## tetragonal TlLaTe4 (P4/nbm, #125)
r2SCAN results
elastic shear modulus: 16 GPa
Young's modulus: 41 GPa

## cubic Ta3W13 (Pm-3m, #221)
r2SCAN results
incompressibility: 300 GPa

## orthorhombic Y3Ni6Pb5 (Immm, #71)
r2SCAN results
remark: the magnetic order is undecided
maximum local moment m_max: 0.31 Bohr magnetons
magnetization: 0.00 T
abs(P(EF)): 0.00 %
lowest energy among non-FM spin configurations, referenced to FM: -3 meV per magnetic atom

## orthorhombic Sc2SnSb (Cmcm, #63), species: F2 N2 O2
r2SCAN results
negative of the reaction energy for F2 uptake: 10.44 eV per molecule
relative mass taken up as F2 in the first step: 8.6 %
negative of the reaction energy for N2 uptake: 6.00 eV per molecule
relative mass taken up as N2 in the first step: 2.1 %
negative of the reaction energy for O2 uptake: 11.04 eV per molecule
relative mass taken up as O2 in the first step: 3.6 %

## CuCd2InS4 (Cm)
HSE06 results
magnetization M: 0.00 μB/atom

## rhombohedral ErNbN2 (R-3m, #166)
r2SCAN results
heat of formation: -1.64 eV atom⁻¹

## Ag2CdSiSeS3 (Cm)
r2SCAN results
magnetization M: 0.00 μB/atom

## monoclinic Sr12Lu23InO48 (Cm, #8)
HSE06 results
calculated Eg: 4.77 eV

## tetragonal TbAu2Al2 (P4/nmm, #129)
r2SCAN results
elastic shear modulus: 41 GPa
Young's modulus: 109 GPa

## zinc blende magnesium sulfide(110) surface
HSE06, as a correction to r2SCAN+rVV10 results
ionisation energy calculated with HSE06: 7.22 eV
electron affinity (EA) from the HSE06 hybrid functional: 2.65 eV

## tetragonal Fe2Be (I4/mcm, #140)
r2SCAN results
magnetization M: 1.63 μB/atom

## 1T-zirconium disulfide (P-3m1, #164)
HSE06 results
calculated Eg: 1.67 eV
measured: band gap 1.68 eV (n-type)